At the r2SCAN+rVV10 level, AsBF6 [P21] shows a net magnetization of 0.00 μB/atom.
According to r²SCAN, ZrSi2 (zirconium disilicide) [Cmcm] has a net magnetization of 0.00 μB/atom.
At the r2SCAN+U level, Mn2O3 (manganese(III) oxide) [R-3] shows a net magnetization of 0.00 μB/atom.
At the r²SCAN level, NiPd3 [Pm-3m] shows a net magnetization of 0.51 μB/atom.
At the r²SCAN level, CInMg2 [Cmmm] shows a net magnetization of 0.00 μB/atom.
According to r²SCAN, As4Ba3Mo2 [P-1] (remark: the magnetic order is undecided) has a net magnetization of 0.04 μB/atom.
According to r2SCAN+U, AgCo(SeO3)2 [R3] has a net magnetization of 0.00 μB/atom.
At the r2SCAN+rVV10 level, Mn3MoNbP5 [P-6m2] shows a net magnetization of 0.00 μB/atom.
According to r2SCAN+rVV10, BiMo3 [P-3m1] has a net magnetization of 0.00 μB/atom.
According to r2SCAN+rVV10, AuSbSe2 [C2/c] has a net magnetization of 0.00 μB/atom.
At the r2SCAN+U level, Cu3Cd2Mn3Tc8O24 [Pm-3] (remark: the magnetic order is undecided) shows a net magnetization of 0.15 μB/atom.
According to r2SCAN+U+rVV10, CrC3O6 [R-3] has a net magnetization of 0.00 μB/atom.
At the r2SCAN+rVV10 level, H2Ni2O [Cmm2] (remark: the magnetic order is undecided) shows a net magnetization of 0.30 μB/atom.
At the r²SCAN level, InMgSi [Cmcm] shows a net magnetization of 0.00 μB/atom.
At the r²SCAN level, YTi3N5 [P63/mmc] shows a net magnetization of 0.00 μB/atom.
At the r²SCAN level, AlS3Sr2 [P-31m] shows a net magnetization of 0.00 μB/atom.